DFT results

According to DFT-PBEsol, a neutral Al vacancy (next to 4 Al and 3 Rh) in Rh2Al5 in P63/mmc (28-atom cell) has a density of states N(E) averaged over approximately EF ± 0.4 eV of 0.320 states/eV per atom.

According to DFT-PBE, Ta substituting for Nb (site 2 of 2) in NbSiC2 in P63mc (25% Ta) has a density of states N(E) averaged over approximately EF ± 0.4 eV of 0.391 states/eV per atom.

According to DFT-PBEsol, monoclinic Co6Ni2SiGe3 in No. 6 has a density of states N(E) averaged over approximately EF ± 0.4 eV of 0.930 states/eV per atom, a DOS spin polarization near EF of -21.40 %, a maximum local spin moment of 0.617 μ_B and an energy relative to the composition-weighted average of Co3NiGe2 and Co3NiSi2 in their Pm forms of 7.861 meV per atom.

According to DFT-r2SCAN, a S_N center (next to 5 Nb and 1 Ta) in orthorhombic TaNb2N3 in No. 31 (8.33% S doping) has a density of states N(E) averaged over approximately EF ± 0.4 eV of 0.106 states/eV per atom.

According to DFT-r2SCAN, cuprostibite (dicopper antimonide) has a density of states N(E) averaged over approximately EF ± 0.4 eV of 0.265 states/eV per atom.

According to DFT-PBEsol, a H_N center (next to 4 Hf and 2 Ti) in tetragonal HfTiN2 in No. 123 ((001)-oriented, in-plane biaxial strain of +2%, 1 of 16 sites doped) has a density of states N(E) averaged over approximately EF ± 0.4 eV of 0.412 states/eV per atom.

According to DFT-PBE, a neutral Ni-on-Al antisite in RuNiAl2 in P4/mmm (32-atom cell) has a density of states N(E) averaged over approximately EF ± 0.4 eV of 0.461 states/eV per atom.

At the DFT-PBEsol level, trigonal TiPtSe4 in No. 164 shows a density of states N(E) averaged over approximately EF ± 0.4 eV of 0.313 states/eV per atom.

At the DFT-r2SCAN level, a neutral S-on-Mo antisite in NbMoS4 in P-3m1 (36-atom cell) (remark: doubtful) shows a density of states N(E) averaged over approximately EF ± 0.4 eV of 0.440 states/eV per atom.

At the AM05 level, Bi substituting for Sn in SnGe in F-43m (1 in 16) shows a density of states N(E) averaged over approximately EF ± 0.4 eV of 0.124 states/eV per atom.

At the optB86b-vdW level, orthorhombic Co2CuAg in No. 25 shows a density of states N(E) averaged over approximately EF ± 0.4 eV of 1.056 states/eV per atom, a DOS spin polarization near EF of -68.69 % and a maximum local spin moment of 1.613 μ_B.

At the DFT-PBEsol level, Cd substituting for Au in hcp Au in P63/mmc (1 in 36) (remark: doubtful) shows a density of states N(E) averaged over approximately EF ± 0.4 eV of 0.319 states/eV per atom.

At the DFT-r2SCAN level, a N_O center (next to 1 Hf and 2 Ru) in orthorhombic HfRu2IrO8 in No. 71 (1 of 16 replaced) shows a density of states N(E) averaged over approximately EF ± 0.4 eV of 0.546 states/eV per atom.

At the DFT-r2SCAN level, a neutral Ge_Si center (site 3 of 3) in monoclinic Si5C3Ge2 in No. 8 (cell size N_atoms = 30) shows a density of states N(E) averaged over approximately EF ± 0.4 eV of 0.144 states/eV per atom.

According to PBE+D4, a neutral V_N center in trigonal GaAlNAs in No. 156 (cell size N_atoms = 36) has a density of states N(E) averaged over approximately EF ± 0.4 eV of 0.199 states/eV per atom.

According to DFT-PBE, VPt3 in Pm-3m has a density of states N(E) averaged over approximately EF ± 0.4 eV of 1.048 states/eV per atom, a DOS spin polarization near EF of 69.02 % and a maximum local spin moment of 1.458 μ_B. Experiment gives VPt3 (phase not stated) an ordered moment of 1 μB (for V, 1.7 K, atomically ordered).

According to PBE+D3(BJ), an In_V center in hexagonal WVS4 in No. 187 (1 of 4 replaced) has a density of states N(E) averaged over approximately EF ± 0.4 eV of 0.399 states/eV per atom, a DOS spin polarization near EF of 11.96 %, a M_tot per cell of 1.263 μ_B and a maximum local spin moment of 0.391 μ_B.

According to r2SCAN+rVV10, a neutral V_S center (site 2 of 3) in trigonal Sn2S3Te in No. 156 (cell size N_atoms = 24) has a density of states N(E) averaged over approximately EF ± 0.4 eV of 0.238 states/eV per atom.

According to DFT (LDA), a Ga_Pb center in tetragonal PbSiGe2 in No. 115 (25% Ga doping) has a density of states N(E) averaged over approximately EF ± 0.4 eV of 0.184 states/eV per atom.

According to DFT-r2SCAN, a Sn_Pt center (site 3 of 4) in triclinic Pt2PbO4 in No. 2 (1 of 8 replaced) has a density of states N(E) averaged over approximately EF ± 0.4 eV of 0.168 states/eV per atom.

According to DFT-PBEsol, a neutral vanadium antisite on the tantalum site in trigonal TaNbVN3 in No. 143 (cell size N_atoms = 36) has a density of states N(E) averaged over approximately EF ± 0.4 eV of 0.227 states/eV per atom.

According to DFT-r2SCAN, rutile VO2 in P42/mnm (under +2.4% of biaxial strain in the (001) plane) has a density of states N(E) averaged over approximately EF ± 0.4 eV of 0.457 states/eV per atom, a DOS spin polarization near EF of 99.29 % and a maximum local spin moment of 1.119 μ_B.

According to DFT-PBE, Ga substituting for Si (site 5 of 5) in W3GeSi5 in Cm (1 in 15) has a density of states N(E) averaged over approximately EF ± 0.4 eV of 0.194 states/eV per atom.

At the optB88-vdW level, an As_Sn center in tetragonal Ti2Ga2SnGe in No. 99 (1 of 4 replaced) shows a density of states N(E) averaged over approximately EF ± 0.4 eV of 0.509 states/eV per atom.